* gas-phase dissociative ionization e⁻ + HfCl2(OMe)2 → HfCl(OMe)2⁺ + Cl + 2 e⁻: ωB97M-V//ωB97X-D3(BJ) (remark: not checked against measurements) thermochemical threshold E_th(0 K) 11.86 eV
* substrate-free ZrO₂ film 8 cation layers thick, cut parallel to the (112) plane of the tetragonal P42/nmc crystal, orientation given for a 3.6 × 3.6 × 5.2 Å bulk cell, each surface carrying 5 adsorbed H₂O per 37 Å²: PBEsol on r2SCAN+rVV10 geometries (remark: not checked against measurements; it may have no barrier to the lower form; only metastable) energy measured from the monoclinic (P21/c) bulk and a reservoir of free H₂O at 0 K -159.9 meV per cation
* a-Si₃N₄ with 4.3 NH₂/nm² and 4.3 NH/nm², reaction N-H* + Ru(dmpd)2 → N-Ru(dmpd)* + Hdmpd (Ru(dmpd)2 = bis(2,4-dimethylpentadienyl)ruthenium), 1.16 nm² supercell, gas pressure 10 Pa: transition-state theory on rev-vdW-DF2//r2SCAN+rVV10 (remark: not checked against measurements; its edge-sharing tetrahedra may be unusually reactive; one patch of a glass that a learned potential made; the slab has a lower form) Arrhenius activation energy for product desorption into the gas phase at 250 °C 1.22 eV, log10 of the first-order rate constant for desorption of the gaseous product in s⁻¹ at 250 °C 8.6
* gaseous Mo(PF3)⁻, quartet, anion of: (trifluorophosphine)molybdenum: r2SCAN-D4//ωB97X-D3(BJ) (remark: a ground state's spin is unsure) E(sextet) − E(quartet) -0.21 eV
* Σ27 (115)[1-10] symmetric tilt grain boundary in bcc W: DFT-PBEsol (remark: not checked against measurements) ideal work of separation 5.52 J/m2
* surface-bound WCl₆ on silicon-terminated tetragonal WSi₂(112): RPBE//rev-vdW-DF2 (remark: the same calculation in rev-vdW-DF2 missed its lab check; some starts fell apart, so it may be short-lived) energy of adsorption (negative = exothermic) -1.30 eV, formation energy E_f with respect to solid tungsten and gaseous HCl and H₂ -2.05 eV
* bare Ru(0001), reaction CCTBA → Co2(CO)6* + C6H10* (CCTBA = dicobalt hexacarbonyl tert-butylacetylene), 1.01 nm² cell: rev-vdW-DF2//r2SCAN+rVV10 (remark: r2SCAN+rVV10 missed its lab check on barriers; a higher saddle may lie on the way; crowded by its periodic images; the adsorbed molecule has a nearly broken bond; the saddle covers only part of the step; the saddle may be that of another motion) activation energy from the adsorbed state 0.57 eV
* Si(100)-(2×1), with one Br on each dimer atom, one impact of a neutral 50 eV Ar atom, incident along the normal, aimed at a point 0.1 Å from the highest atom, which is Br, on a line that passes 0.10 Å from Br 2.1 Å above the top and 0.70 Å from Si at the top, slab at 0 K: r2SCAN+rVV10 on r2SCAN geometries (remark: not checked against measurements; one trajectory, not a mean) lasting change in total energy on going from the undisturbed target and free incident particle to the relaxed target plus any departed particles at rest 6.47 eV
* decomposition of chemisorbed or physisorbed CHNH₂ to surface-bound CHNH and H on Co/Si-terminated CoSi(100): harmonic transition-state theory on rev-vdW-DF2 (remark: this method missed its lab check on barriers) log10(k_f/s⁻¹) at 200 °C 3.6, log10(k_f/s⁻¹) at 300 °C 5.3, log10(k_f/s⁻¹) at 400 °C 6.5, log10 of the reverse rate constant in s⁻¹ at 300 °C, per site at unit coverages 5.8
* CdI2-type hafnium disulfide, C interstitial: DD-RSH-CAM (remark: a lower state may be missing; this method missed its lab check) (+3/+4) CTL above the VBM 0.57 eV, (+3/+4) CTL below the CBM 1.47 eV, (+1/+3) CTL above the VBM 0.76 eV, (+1/+3) CTL below the CBM 1.29 eV, (0/+1) CTL above the VBM 0.77 eV, (0/+1) CTL below the CBM 1.27 eV
* gas-phase dissociative electron attachment e⁻ + SiF(OMe)2 → Si(OMe)2 + F⁻: r2SCAN-D4//ωB97X-D3(BJ) (remark: not checked against measurements) thermochemical threshold E_th(0 K) 1.49 eV
* amorphous HfO2 with 6.7 OH per nm², reaction O-H* + HfCp(NMe2)3 → O-Hf(C5H5)(NMe2)2* + HNMe2 (HfCp(NMe2)3 = (cyclopentadienyl)tris(dimethylamido)hafnium) at a full inhibitor layer of bis(dimethylamino)dimethylsilane (bound by SiMe2(NMe2)2 + H* → SiC4H12N* + C2H7N; 1.7 per nm²), less one molecule per cell,, 1.19 nm² cell: optB88-vdW//r2SCAN+rVV10 (remark: not checked against measurements; from a constrained structure, not a true saddle; one patch of a glass that a learned potential made) saddle-point energy relative to the isolated reactants -1.14 eV, activation energy from the adsorbed state 0.58 eV, E_TS(inhibited) − E_TS(uninhibited), each at its best site 0.59 eV